First-principles data

compound  space group  system  method  remark  result
GaAs  F-43m  ordered alloy with Al substituting for 1 of 4 Ga atoms, Ga3AlAs4 (P-43m), uncharged cell, stretched in the [111] direction with all other strains free to relax  r2SCAN  -  transverse strain (along [1-10], at 1% tensile strain) -0.2 %; transverse strain (along [1-10], at 2.5% tensile strain) -0.4 %; transverse strain (along [1-10], at 5% tensile strain) -0.8 %; transverse strain (along [1-10], at 7.5% tensile strain) -1.0 %; transverse strain (along [1-10], at 10% tensile strain) -1.2 %; transverse strain (along [1-10], at 12.5% tensile strain) -1.4 %
aqueous-phase ligand substitution [Al(C2H5NO2)(OH)(H2O)4]²⁺ + C2H4NO2⁻ → [Al(C2H4NO2)2(H2O)2]⁺ + 3 H2O  -  ligand, in any protonation state: glycinate  ωB97M-V/C-PCM//B3LYP-D4 with no outer waters  the same calculation in ωB97M-V/SMD missed its lab check  log10 of the binding constant at 25 °C 22.2
amorphous In-Ga-Zn oxide (In:Ga:Zn = 4:2:3)  -  In atom (with a share of the trapped electrons; neighbours O at 2.18, 2.23, 2.23, 2.24 and 2.41 Å; nearest metal Zn at 2.85 Å; 4.45 Å from the defect) at interstitial H (charge -1; as a hydroxyl; nearest metals Zn at 2.6 Å, In at 2.6 Å, In at 2.7 Å, Ga at 2.8 Å and Ga at 3.1 Å)  HSE06 ΔSCF on r2SCAN geometries  not checked against measurements; a learned potential made the glass; it may ionize in a larger cell; metals trap two of the electrons, and in HSE06 such forms are almost never as stable as charge +1; without the cell's charged background, about 0.2 eV higher per unit of positive charge  core-level In 3d binding-energy shift (relative to its element's mean in the defect-free film) -0.88 eV
amorphous InGaZnO4  -  O atom (of a hydroxyl; neighbours In at 2.15 Å (which has 6 O), In at 2.25 Å (6 O), In at 2.51 Å (6 O); H at 0.991 Å; 0.99 Å from the defect) at interstitial H (charge +1; as a hydroxyl; nearest metals In at 2.5 Å, In at 2.7 Å, Ga at 2.7 Å, Ga at 2.9 Å and In at 3.1 Å), 1 eV broadening, energy scale calibrated to ZnO's measured peak  r2SCAN with a full core hole  such values missed their lab check; a learned potential made the glass  onset of the O K-edge absorption (where the cross-section reaches 0.25 Mb) 533.47 eV; centroid of the O K-edge absorption (over 528 to 548 eV) 538.96 eV; peak energy of the O K-edge absorption (1st of 2 peaks) 535.1 eV; peak energy of the O K-edge absorption (2nd of 2 peaks) 539.2 eV
gaseous CH3C(CH2)(CH3)C(O)OH  -  -  ωB97M-V//ωB97X-D3(BJ)  not checked against measurements  adiabatic electron affinity (the anion is rearranged) 3.03 eV
Ta4N3  I4/mmm  W diffusion via vacancies, ordered-alloy cell, substitutional defect at Ta as a complex with a Ta monovacancy  r2SCAN  not checked against measurements  solute-vacancy binding energy (positive if they attract) 0.09 eV
the aqueous cleavage of the Al-N bond of [Al(OH)3-NH2]⁻ (a cluster model of AlN in an alkali) by water  -  3 further explicit waters, in pure water, hydrolysis  r2SCAN-D4/SMD//B3LYP-D4  this method missed its lab check; the change with temperature is unreliable; the metal has fewer neighbors than in many solids, so may react far more easily than its film; the metal may hold too few waters; ωB97M-V's barriers on metals are below measured ones  log10 of the Eyring rate per bond in s⁻¹ (80 °C, in pure water) 11.6; log10 of the Eyring rate per bond in s⁻¹ (160 °C, in pure water) 12.1
reaction MoBr4* + SiI3* → MoBr3* + SiBrI3* on the Si-terminated tetragonal MoSi2(112) surface  -  -  RPBE//rev-vdW-DF2  close to its periodic image, so may depend on the cell's size; the path may rise further; only an estimate, as no saddle converged  activation barrier from the separately adsorbed reactants 1.81 eV
near-interface O vacancy with N incorporated in an amorphous Al2O3/bixbyite In2O3(001) stack  -  site in bixbyite In2O3, depth 0.0 Å, origin at interface 1  HISS  one site in one model; a metastable level in HSE06; includes a wider rearrangement of the stack; the same calculation in HSE06 missed its lab check  transition level above valence band of bixbyite In2O3 (+2/+1) 2.40 eV; transition level above valence band of bixbyite In2O3 (+1/0) 1.65 eV
amorphous gallium-zinc oxide (1:2 Ga:Zn)  -  O atom (neighbours Ga at 1.95 Å (which has 4 O), Ga at 1.96 Å (3 O), Zn at 1.97 Å (4 O), Zn at 2.15 Å (4 O); 1.69 Å from the defect) at an O vacancy holding one H (charge 0; as H on metal; the missing O was bonded to 3 Ga; nearest metals Ga at 1.7 Å, Ga at 1.9 Å, Ga at 2.1 Å, Zn at 2.6 Å and Zn at 3.4 Å)  LAK on r2SCAN geometries  a learned potential made the glass; it may ionize in a larger cell; this form is never the stable one in HSE06  net s spin on the atom (in its PAW sphere) 0.008 electrons; net p spin on the atom (in its PAW sphere) 0.054 electrons
bare tungsten(110)  -  reaction [C5H7O2]* + WCl5 → Cl* + [C5H7O2]WCl4* at a full inhibitor layer of acetylacetone (enol) (bound by Hacac → C5H7O2* + ½ H2; 2.7 per nm²), 1.48 nm² surface unit cell  rev-vdW-DF2//r2SCAN+rVV10  not checked against measurements; from a constrained structure, not a true saddle; the top may be a constrained point on the way into the layer  transition-state energy (relative to the separated reactants) 0.13 eV
one I atom filling a single Si vacancy 3.3 Å beneath the Ni/Si-terminated (010) facet of NiSi  -  indices refer to a cell with b < a < c  rev-vdW-DF2  -  height of I above the clean surface's top atoms -3.17 Å; displacement of I from the lattice site 0.18 Å; distance from I to the nearest Ni 2.42 Å; distance from I to the nearest Si 2.94 Å; Bader charge of I 0.05 e; largest displacement of a host atom 0.37 Å